Calculated properties

formula & space group & system & method & result \\
\hline
Ga$_{2}$OsHf$_{6}$ & P$\bar{6}$2m, #189 & - & r2SCAN & density 13.10 g/cm³; energy above competing phases 65 meV/atom; cohesive energy 6.19 eV/atom; states at Fermi level 0.89 per eV per atom \\
Heusler GaPd$_{2}$Sc & - & - & PBE & density 8.33 g/cm³; cohesive energy 4.40 eV/atom; states at Fermi level 0.51 per eV per atom \\
HgTl$_{2}$Se$_{2}$ & Ibam, #72 & - & r2SCAN+rVV10 & density 8.33 g/cm³; energy above competing phases 72 meV/atom; cohesive energy 2.47 eV/atom \\
Pb$_{2}$IrLu$_{5}$ & Cmcm, #63 & - & r2SCAN & density 12.17 g/cm³; energy above competing phases 22 meV/atom; cohesive energy 4.99 eV/atom; states at Fermi level 0.78 per eV per atom \\
AlLa$_{2}$Ca & Cmcm, #63 & - & r2SCAN & density 4.59 g/cm³; cohesive energy 3.58 eV/atom; states at Fermi level 0.76 per eV per atom \\
IrZrH$_{7}$ & C2/m, #12 & - & r2SCAN & density 5.52 g/cm³; energy above competing phases -16 meV/atom; cohesive energy 3.53 eV/atom \\
BiMgCs & P6$_{3}$/mmc, #194 & - & PBE & density 4.55 g/cm³; cohesive energy 1.96 eV/atom \\
Ni2Cr2O7 & C2/m & - & r2SCAN+U & density 4.39 g/cm³ \\
TiCu$_{4}$Se$_{4}$ & P$\bar{4}$3m, #215 & - & PBE & density 5.65 g/cm³; energy above competing phases 7 meV/atom; cohesive energy 3.80 eV/atom \\
NiCaTeO$_{6}$ & P312, #149 & - & r2SCAN+U & density 4.89 g/cm³; energy above competing phases 8 meV/atom \\
FrAtBr & Cmmm, #65 & - & r2SCAN & density 5.38 g/cm³; energy above competing phases 23 meV/atom \\
BeBaSi$_{2}$O$_{6}$ & P2$_{1}$, #4 & - & r2SCAN & density 4.08 g/cm³; energy above competing phases 24 meV/atom \\
Cd$_{2}$Rh$_{2}$Mg$_{3}$Sc$_{5}$ & F$\bar{4}$3m, #216 & non-spin-polarized & r2SCAN & density 4.74 g/cm³; cohesive energy 3.67 eV/atom; states at Fermi level 0.685 per eV per atom \\
ordered Ga$_{0.5}$Al$_{0.5}$Te & P$\bar{6}$m2, #187 & - & r2SCAN+D4 & density 4.70 g/cm³; energy above competing phases 9 meV/atom \\
InCu$_{4}$Mg & F$\bar{4}$3m, #216 & - & PBE & density 7.36 g/cm³; cohesive energy 3.10 eV/atom; states at Fermi level 0.46 per eV per atom \\
Bi$_{3}$IrRh$_{2}$Hf$_{3}$ & I$\bar{4}$m2, #119 & - & PBE & density 12.94 g/cm³; cohesive energy 5.68 eV/atom; states at Fermi level 0.008 per eV per atom \\
CoCr$_{5}$B$_{4}$ & P4/m, #83 & - & PBE & density 6.80 g/cm³; energy above competing phases 14 meV/atom; cohesive energy 5.49 eV/atom; states at Fermi level 0.81 per eV per atom \\
Li4CoTiO6 & C2 & - & r2SCAN+U & density 3.79 g/cm³; energy above competing phases 17 meV/atom \\
MnSiB & Cmcm, #63 & - & r2SCAN & density 5.37 g/cm³; energy above competing phases 154 meV/atom; cohesive energy 4.85 eV/atom; states at Fermi level 0.26 per eV per atom \\
Cs$_{2}$MgRuC$_{6}$N$_{6}$ & Fm$\bar{3}$m, #225 & - & r2SCAN+rVV10 & density 3.06 g/cm³; energy above competing phases -49 meV/atom; cohesive energy 5.77 eV/atom \\
Al$_{3}$Fe$_{2}$NaO$_{9}$ & P$\bar{3}$, #147 & - & r2SCAN & density 4.16 g/cm³; energy above competing phases 39 meV/atom; cohesive energy 5.51 eV/atom \\
LiK$_{2}$P & P6$_{3}$/mmc, #194 & - & LAK & density 1.78 g/cm³ \\
PtCs$_{2}$ & Pnma, #62 & - & PBE & density 6.07 g/cm³; energy above competing phases 8 meV/atom; cohesive energy 2.36 eV/atom \\
ZrYGe & P4/nmm, #129 & - & r2SCAN & density 6.03 g/cm³; energy above competing phases 9 meV/atom; cohesive energy 5.37 eV/atom; states at Fermi level 0.67 per eV per atom \\